We ran HSE06 on r²SCAN geometries on an O atom (neighbours Zn at 1.97 Å (which has 5 O), In at 2.17 Å (4 O), In at 2.17 Å (5 O), In at 2.21 Å (5 O); 3.07 Å from the defect) at an O vacancy (charge +1; the missing O was bonded to 2 In, 1 Ga and 1 Zn; nearest metals In at 2.1 Å, In at 2.2 Å, Ga at 2.4 Å, Zn at 2.5 Å and In at 3.2 Å) in InGaZnO4 with an amorphous structure (remark: not checked against measurements; a learned potential made the glass; this form is never the stable one in HSE06) and found that its ¹⁷O a_iso is -82.0 MHz, its smallest-magnitude principal value of the ¹⁷O hyperfine tensor is -68.0 MHz, its intermediate-magnitude principal component of the oxygen-17 hyperfine interaction is -68.0 MHz and its ¹⁷O hyperfine coupling Azz (largest-magnitude principal value) is -110 MHz.